| Compound | System | Method | Remark | E_f(V_Si) [eV] |
|---|---|---|---|---|
| Si self-diffusion along the Σ11 (113)[1-10] symmetric tilt grain boundary in diamond-cubic Si | net charge 0 e | DFT (PBEsol) | not checked against measurements; not relaxed in its magnetic state | 2.95 |